DFT (r2SCAN) predicts that Pd3Zn2In (space group P4/mmm) (-2.4% uniaxial strain along [100]) has a density of states within about 0.2 eV of the Fermi level of 0.320 states/eV per atom, an energy relative to the unstrained cell of 0.212 meV/atom and a uniaxial stress, positive in tension of -0.392 GPa.
DFT (r2SCAN) gives MoCo3Si2 (space group #123) (in the MoRu3Si2 lattice) a density of states within about 0.2 eV of the Fermi level of 0.484 states/eV per atom, a spin polarisation near the Fermi level of 13.97 %, a shear modulus (Hill average) of 48.78 GPa, a Young's modulus (Hill average) of 126.8 GPa, an elastic constant C11 of 178.1 GPa and an elastic constant C12 of 59.26 GPa.